First-principles data

formula, system, functional, remark, Hf 4f7/2 binding energy shift relative to the substrate peak [eV], "Hf 4f7/2 core-level shift excluding final-state screening, relative to the same line of the substrate [eV]", final-state contribution to the Hf 4f7/2 core-level shift relative to the substrate peak [eV]
hydroxylated m-HfO2(-111) with terminal and bridging OH coverages of 2.3 and 2.3 nm⁻², "surface Hf atom (bonded to 6 O, and to O of the adsorbate; 1.8 Å below the adsorbate-free surface's top heavy atom) beside intact adsorbed CO2, surface coverage 0.76 nm⁻²", r²SCAN ΔSCF on r²SCAN+rVV10 geometries, "its lab check passed, but had no case like this; at best metastable, as a reacted form is lower; less sure for a transition metal in a compound", 0.21, 0.09, 0.12